CuIn, (10-10)-oriented slab, ~11 Å thick, outermost In replaced by Sn; r2SCAN; work function Φ 4.54 eV
Sr3AsSb(100) slab (space group Pmmn), 7.1 Å thick film; HSEsol; electron affinity 3.55 eV
niobium disilicide (NbSi2) (space group P3112); r2SCAN+SOC; near-Fermi-level density of states (DOS, window half-width ≈ 0.4 eV) 0.301 states/eV per atom
VNi5, (110)-oriented slab, approx. thickness: 9 Å, orientation: {311} (parent cubic basis), substitution: Pd for outermost Ni; HSE06; calculated bandgap 0.00 eV
Ga3AlPAs3 (space group P3m1), Ge substituting for P, 1 in 4; r2SCAN; unit-cell edge length a 3.965 Å; length of lattice vector c 13.12 Å; average distance from the impurity site to the 4 nearest atoms 2.427 Å; ΔV/V (per-atom volumes) 0.812 %
tetragonal barium yttrium tantalate(100) slab, 8.9 Å thick film; HSE06; electron affinity 1.65 eV
Mg2Co2Ge (space group C2/m), As substituting for Ge, 1 in 6; PBEsol (remark: doubtful); total spin moment per cell 0.000 μB; maximum spin magnetic moment on a single atom 0.000 μB; spin polarisation of the electronic states near the Fermi level 0.63 %
IrRh2Co4 (space group C2/m); LDA; total magnetic moment per atom 0.87 μB/atom
MgYLuNi9 (space group R3m); r2SCAN; compression modulus 152 GPa
Mg4Hf2Ti2P3N5 (space group P1); HSE06; calculated bandgap 0.73 eV
Nb3Cr (space group Fm-3m), neutral Nb-on-Cr antisite, 32-atom supercell; LDA; near-Fermi-level density of states (DOS, window half-width ≈ 0.4 eV) 1.279 states/eV per atom
Cu2ZnSnO4 (space group Pmm2), Al atom occupying a Zn lattice site, 1 in every 4 substituted; r2SCAN+D3(BJ); near-Fermi-level density of states (DOS, window half-width ≈ 0.4 eV) 0.133 states/eV per atom; spin polarisation of the electronic states near the Fermi level -55.52 %; total spin moment per cell 3.003 μB; maximum spin magnetic moment on a single atom 0.628 μB
V3C (space group Pmmn), neutral vanadium vacancy (15-fold site), supercell size: 32 atoms, chemical potential limit: C-rich; r2SCAN; formation energy E_f 3.12 eV
BaMgPt2Zn (space group I-4m2), Au atom occupying a Pt lattice site, 1 in every 10 substituted; HSE03; near-Fermi-level density of states (DOS, window half-width ≈ 0.4 eV) 0.324 states/eV per atom
HfZn3Ga3 (space group R-3m); OFR2; E_f -0.19 eV/atom
CaAgAsO4(100) slab (space group I-4), 5.6 Å thick film; vdW-DF2; electron affinity 3.93 eV